Calculated properties

Zr3GeO8 (space group I-42m)
functional: HSE06+BSE
binding energy E<sub>b</sub> of the lowest-energy direct exciton: 0.562 eV
first bright exciton energy E<sub>X</sub>: 5.555 eV
n(589 nm) with excitonic effects: 2.232

trigonal Al<sub>6</sub>Se<sub>5</sub>S (space group No. 156)
functional: HSE06+BSE
binding energy E<sub>b</sub> of the lowest-energy direct exciton: 0.394 eV
first bright exciton energy E<sub>X</sub>: 2.767 eV
n(589 nm) with excitonic effects: 2.834

CsH2PO4 (space group Fdd2)
functional: HSE06+BSE
binding energy E<sub>b</sub> of the lowest-energy direct exciton: 1.292 eV
n(589 nm) with excitonic effects: 1.573
measured: CsH2PO4 (P21/m): refractive index = 1.524 (at 589 nm, greatest principal value, optical microscopy)

HgBrI (space group Cmc21)
functional: HSE06+BSE
binding energy E<sub>b</sub> of the lowest-energy direct exciton: 0.698 eV
first bright exciton energy E<sub>X</sub>: 2.824 eV
threshold energy for strong absorption (10 per micrometer): 2.731 eV
reflectance (589 nm): 15.69 %
index of refraction n for 589 nm light: 2.312

monoclinic Sn<sub>2</sub>H<sub>2</sub>Cl<sub>4</sub> (space group No. 14)
functional: HSE06+BSE
binding energy E<sub>b</sub> of the lowest-energy direct exciton: 1.055 eV
first bright exciton energy E<sub>X</sub>: 3.405 eV
n(589 nm) with excitonic effects: 2.088

trigonal CaAg<sub>2</sub>C<sub>2</sub>O<sub>6</sub> (space group No. 147)
functional: HSE06+BSE
binding energy E<sub>b</sub> of the lowest-energy direct exciton: 1.119 eV
first bright exciton energy E<sub>X</sub>: 3.623 eV
n(589 nm) with excitonic effects: 1.804

monoclinic barium strontium oxide BaSrO<sub>4</sub> (space group No. 12), 8 GPa
functional: G0W0+BSE
binding energy E<sub>b</sub> of the lowest-energy direct exciton: 1.503 eV
reflectance (589 nm): 8.939 %
index of refraction n for 589 nm light: 1.853

cubic barium lanthanum niobium oxide Ba<sub>2</sub>LaNbO<sub>6</sub> (space group No. 225)
functional: HSE06+BSE
remark: doubtful
binding energy E<sub>b</sub> of the lowest-energy direct exciton: 0.854 eV
first bright exciton energy E<sub>X</sub>: 3.988 eV
n(589 nm) with excitonic effects: 2.169

cubic lead lanthanum oxide PbLa<sub>2</sub>O<sub>4</sub> (space group No. 227)
functional: HSE06+BSE
remark: doubtful
binding energy E<sub>b</sub> of the lowest-energy direct exciton: 0.513 eV
first bright exciton energy E<sub>X</sub>: 3.576 eV
n(589 nm) with excitonic effects: 2.303

cubic Kr (space group No. 225)
functional: HSE06+BSE
remark: doubtful: the result may owe much to the strain of another method's geometry
binding energy E<sub>b</sub> of the lowest-energy direct exciton: 2.051 eV
n(589 nm) with excitonic effects: 1.469
measured: Kr (fcc, Fm-3m): exciton binding energy = 1.53 eV (Wannier series Rydberg, fitted for n >= 2); Kr (solid, Fm-3m): refractive index = 1.367 (at 589 nm, 67 K)

triclinic C<sub>6</sub>H<sub>4</sub>FNO<sub>2</sub> (space group No. 1), 2 GPa
functional: HSE06+BSE
binding energy E<sub>b</sub> of the lowest-energy direct exciton: 2.396 eV
first bright exciton energy E<sub>X</sub>: 2.951 eV

tetragonal CFN (space group No. 107), 2 GPa
functional: HSE06+BSE
binding energy E<sub>b</sub> of the lowest-energy direct exciton: 3.869 eV
first bright exciton energy E<sub>X</sub>: 5.002 eV
threshold energy for strong absorption (10 per micrometer): 4.831 eV
reflectance (589 nm): 4.921 %
index of refraction n for 589 nm light: 1.570